[rev-vdW-DF2] SiH3OH adsorbed on W(110) (remark: some starts fell apart, so it may be short-lived): shortest Si-W distance (adsorbate Si, surface W) = 2.51 Å, shortest H-W distance (adsorbate H, surface W) = 1.82 Å, d(O–H) in the adsorbate = 0.97 Å, d(O–Si) in the adsorbate = 1.65 Å, max. Si-H bond length (adsorbate) = 1.76 Å